When Ca$_{3}$Ni$_{4}$Ga$_{7}$ in C2/m is calculated with r2SCAN, the mean Ca Bader volume is 12.9 Å3, the mean Ni Bader volume is 17.2 Å3 and the mean Ga Bader volume is 18.2 Å3.
We ran r2SCAN on Nb3Fe in Pm-3n and found that its mean Nb Bader volume is 16.6 Å3 and its mean Fe Bader volume is 16.5 Å3.
We ran r2SCAN on YPd$_{2}$Sb$_{2}$ in P4/nmm and found that its mean Y Bader volume is 17.8 Å3, its mean Pd Bader volume is 21.5 Å3 and its mean Sb Bader volume is 24.8 Å3.
We ran r2SCAN+rVV10 on C$_{12}$H$_{16}$FeN$_{6}$O$_{2}$S$_{2}$ in P-1 and found that its mean Fe Bader volume is 7.8 Å3, its mean C Bader volume is 9.6 Å3, its mean O Bader volume is 15.6 Å3, its mean N Bader volume is 14.3 Å3, its mean H Bader volume is 5.1 Å3 and its mean S Bader volume is 30.2 Å3.
We ran r2SCAN on La3YGe2 in Immm and found that its mean La Bader volume is 27.7 Å3, its mean Y Bader volume is 21.0 Å3 and its mean Ge Bader volume is 36.7 Å3.
We ran r2SCAN on SrNbRuAs$_{2}$ in I-4m2 and found that its mean Sr Bader volume is 19.4 Å3, its mean Nb Bader volume is 14.8 Å3, its mean Ru Bader volume is 20.2 Å3 and its mean As Bader volume is 25.9 Å3.
When Y6PN2S3 in C2/m is calculated with r2SCAN, the mean Y Bader volume is 14.6 Å3, the mean P Bader volume is 27.4 Å3, the mean N Bader volume is 18.1 Å3 and the mean S Bader volume is 26.5 Å3.
We ran r2SCAN on BaSr$_{3}$Au$_{3}$ in Cmcm and found that its mean Ba Bader volume is 41.3 Å3, its mean Sr Bader volume is 26.8 Å3 and its mean Au Bader volume is 46.7 Å3.
We ran r2SCAN on Sr$_{2}$RhPt$_{3}$ in R-3m and found that its mean Sr Bader volume is 16.5 Å3, its mean Rh Bader volume is 19.5 Å3 and its mean Pt Bader volume is 21.7 Å3.
We ran r2SCAN+rVV10 on Na$_{2}$PaU$_{2}$S$_{6}$ in C2/m and found that its mean Na Bader volume is 9.4 Å3, its mean Pa Bader volume is 20.4 Å3, its mean U Bader volume is 21.0 Å3 and its mean S Bader volume is 32.6 Å3.
We ran r2SCAN on K3Na2ReO6 in C2/m and found that its mean K Bader volume is 17.8 Å3, its mean Na Bader volume is 8.3 Å3, its mean Re Bader volume is 8.8 Å3 and its mean O Bader volume is 15.4 Å3.
When Sr$_{6}$TeSe$_{2}$S$_{3}$ in C2/m is calculated with r2SCAN+rVV10, the mean Sr Bader volume is 19.4 Å3, the mean Te Bader volume is 47.5 Å3, the mean Se Bader volume is 41.2 Å3 and the mean S Bader volume is 37.2 Å3.
When Sc$_{4}$PdAu$_{2}$Zn in R-3m is calculated with r2SCAN, the mean Sc Bader volume is 11.2 Å3, the mean Pd Bader volume is 25.8 Å3, the mean Au Bader volume is 29.2 Å3 and the mean Zn Bader volume is 21.1 Å3.
When MnCoZn in I4mm is calculated with r2SCAN, the mean Mn Bader volume is 11.7 Å3, the mean Co Bader volume is 12.9 Å3 and the mean Zn Bader volume is 13.0 Å3.
We ran r2SCAN+rVV10 on BaCeCuSeS$_{2}$ in Cmcm and found that its mean Ba Bader volume is 27.0 Å3, its mean Ce Bader volume is 20.1 Å3, its mean Cu Bader volume is 14.2 Å3, its mean Se Bader volume is 31.1 Å3 and its mean S Bader volume is 31.0 Å3.
We ran r2SCAN+rVV10 on NiMnTe4 in P2/m and found that its mean Ni Bader volume is 12.6 Å3, its mean Mn Bader volume is 12.4 Å3 and its mean Te Bader volume is 30.5 Å3.
We ran r2SCAN on GeSi in P2$_{1}$ and found that its mean Ge Bader volume is 22.8 Å3 and its mean Si Bader volume is 19.9 Å3.
When ThRh$_{4}$B$_{4}$ in P4$_{2}$/nmc is calculated with r2SCAN, the mean Th Bader volume is 18.4 Å3, the mean Rh Bader volume is 14.6 Å3 and the mean B Bader volume is 7.9 Å3.
We ran r2SCAN on Sr$_{2}$MgPd$_{3}$Ge$_{4}$ in P-4m2 and found that its mean Sr Bader volume is 18.6 Å3, its mean Mg Bader volume is 6.6 Å3, its mean Pd Bader volume is 23.0 Å3 and its mean Ge Bader volume is 22.9 Å3.
When In$_{2}$Ga$_{5}$Sn$_{2}$ in C2/m is calculated with r2SCAN, the mean In Bader volume is 23.8 Å3, the mean Ga Bader volume is 19.9 Å3 and the mean Sn Bader volume is 26.5 Å3.
When FeF4 in P21/c is calculated with r2SCAN+U+rVV10, the mean Fe Bader volume is 6.4 Å3 and the mean F Bader volume is 13.2 Å3.
When SrFe2F6 in C2/m is calculated with r2SCAN+U, the mean Sr Bader volume is 17.3 Å3, the mean Fe Bader volume is 10.1 Å3 and the mean F Bader volume is 16.0 Å3.
When Pt$_{5}$CuZn$_{6}$ in Cmmm is calculated with r2SCAN, the mean Pt Bader volume is 18.5 Å3, the mean Cu Bader volume is 12.1 Å3 and the mean Zn Bader volume is 10.5 Å3.
When FeV5(PO4)6 in P1 is calculated with r2SCAN+U, the mean Fe Bader volume is 7.5 Å3, the mean V Bader volume is 8.3 Å3, the mean P Bader volume is 2.8 Å3 and the mean O Bader volume is 14.9 Å3.